Computed values

compound; space group; functional; remark; result
Ba6Sb2I3Br; #12; r2SCAN+rVV10; -; calculated bandgap 0.00 eV
C22H30MgO10; P-1; r2SCAN+rVV10; -; "zz component of the Mg electric-field-gradient tensor in its principal axis system -1.12 ×10²¹ V/m²; ηQ(Mg) 0.62; Mg quadrupolar coupling constant CQ (absolute value) 5.40 MHz; highest Mg NQR frequency 1.52 MHz"
Ca6S5; #12; r2SCAN+rVV10; -; K0 54 GPa
Au6AlSn; C2/m; r²SCAN; -; "absorptive part of the interband relative permittivity at 0.5 eV 92; absorptive part of the interband relative permittivity at 0.75 eV 64; absorptive part of the interband relative permittivity at 1 eV 54; absorptive part of the interband relative permittivity at 1.25 eV 40; absorptive part of the interband relative permittivity at 1.5 eV 29; absorptive part of the interband relative permittivity at 2 eV 18"
Y3RhPt2Al2Sn; #38; r²SCAN; -; average volume per atom 20.2 Å3/atom
C4H8N2O2; #61; r2SCAN with spin–orbit coupling; -; "spin splitting of the valence band 0.00 meV; valence-band spin-splitting coefficient α 0.00 eV Å; conduction band spin-splitting energy 0.00 meV; spin-splitting strength α in the conduction band 0.00 eV Å"
BaAg2RhCl8; #2; r2SCAN+rVV10; -; magnetic moment per atom 0.07 Bohr magnetons per atom
C12H10AgN3O5; #5; r2SCAN+rVV10; -; "density-of-states mass of conduction electrons 8.6 m_e; Nc at 300 K 6.3e+20 cm⁻³; energy separation between the two lowest conduction bands 0.00 eV; mh 7.6 m_e; DOS effective mass m*_DOS (holes) 7.9 m_e; hole effective density of states (Nv) at 300 K 5.6e+20 cm⁻³"
Y5Pt2O12; #12; r²SCAN; metallic, and in good metals electrons carry most of the heat; "K/μ 2.30; longitudinal sound velocity 6.14 km s⁻¹; speed of sound (transverse waves) 3.22 km s⁻¹; Debye sound velocity vD 3.60 km s⁻¹; θ_Debye 453 K; κph,min 1.2 W/m·K"
SrY2Si3O10; #11; r²SCAN; -; energy separation between the two highest valence bands 0.00 eV
Cs2AgH3; #15; r²SCAN; -; ΔEf -0.18 eV/atom
NaAl(CN2)2; #60; r²SCAN; -; "hole effective mass along [010] 1.6 m_e; c-axis hole effective mass 3.7 m_e; effective hole mass parallel to a 7.1 m_e"
Sc4NiPd3; P4/mmm; r²SCAN; -; resistivity–mean free path product along the worst axis 9.15 ×10⁻¹⁶ Ω m²
CoPd4Cu; #123; r²SCAN; -; "real part of the dielectric function at 633 nm -15; imaginary part of the dielectric function at 633 nm 19"
Sr2C3; #43; r²SCAN; elastically unstable; "elastic constant C11 115 GPa; elastic constant C12 64.8 GPa; elastic constant C13 16.2 GPa; elastic constant C22 101 GPa; elastic constant C23 32.7 GPa; elastic constant C33 92.8 GPa"
YNbO2(SeO3)2; #64; r²SCAN; -; "mean Bader charge on yttrium atoms 2.34 e; mean Bader charge on niobium atoms 2.88 e; mean Bader charge on selenium atoms 2.14 e; mean Bader charge on oxygen atoms -1.19 e"
BaMnPF; P4/nmm; r²SCAN; -; energy separation to the next valence band of the same spin 0.00 eV
Sc2HfAg; #123; r²SCAN; -; "Sc 3d orbital occupancy per atom 1.8; centre of gravity of the occupied Sc 3d states with respect to the Fermi energy -1.18 eV; Hf 5d orbital occupancy per atom 3.2; centre of gravity of the occupied Hf 5d states with respect to the Fermi energy -1.07 eV; Ag 4d orbital occupancy per atom 9.8; centre of gravity of the occupied Ag 4d states with respect to the Fermi energy -5.17 eV"
K4ReO5; #79; r²SCAN; -; average spin moment per Re atom including induced moments 1 Bohr magnetons
Sc2ZrC2; #166; r²SCAN; -; density of electronic states at εF 0.41 per eV per atom
Ba2In3Bi2; #12; r2SCAN+rVV10; -; "shear modulus G 11.0 GPa; modulus of elasticity in tension 29.4 GPa; lateral contraction ratio ν 0.34; ρ 7.03 g cm⁻³; bulk modulus of elasticity 30.1 GPa; universal anisotropy 6.6"
BaYAgTe3; #63; r2SCAN+rVV10 shifted to the HSE06 gap; -; "calculated onset energy in excess of the band gap Eg 0.42 eV; photon energy at which the direct absorption coefficient reaches 10 μm⁻¹ 2.93 eV; optical absorption coefficient for vertical transitions at a wavelength of 589 nm 1.4 per μm; η_max of an ideal 0.5 μm thick solar cell (direct transitions only) 17.1 %"
Y8Ag2Zn; #12; r²SCAN; -; "Y–Ag nearest-neighbor distance 2.86 Å; Y–Zn nearest-neighbor distance 3.03 Å"
RbGeI3 (rubidium germanium triiodide); #33; r2SCAN+rVV10; -; "mean Bader charge on rubidium atoms 0.84 e; mean Bader charge on germanium atoms 0.72 e; mean Bader charge on iodine atoms -0.52 e"